Computed values

Formula, Case, Functional, Remark, "Mean O 1s binding energy shift in the initial-state approximation, relative to the same atoms without the defect [eV]"
amorphous 3:2:1 indium-gallium-zinc oxide, "18 non-hydroxyl O atoms (those within 4 Å of the defect) at an O vacancy holding two H (charge +2; as one H on metal and a hydroxyl; the missing O was bonded to 2 In, 1 Ga and 1 Zn; nearest metals Zn at 1.8 Å, Ga at 1.9 Å, In at 2.8 Å, In at 2.8 Å and In at 3.2 Å)", r2SCAN, "not checked against measurements; a learned potential made the glass; without the cell's charged background, about 0.2 eV higher per unit of positive charge", 0.20
amorphous ternary oxide containing gallium and zinc in a mole ratio of 5 to 1, "15 O atoms (those within 4 Å of the defect) at an O vacancy holding one H (charge -1; as H on metal; the missing O was bonded to 3 Ga; nearest metals Ga at 1.8 Å, Ga at 1.8 Å, Ga at 1.9 Å, Zn at 3.6 Å and Ga at 3.6 Å)", r2SCAN, "not checked against measurements; a learned potential made the glass; metals trap two of the electrons; without the cell's charged background, about 0.2 eV higher per unit of positive charge", -0.17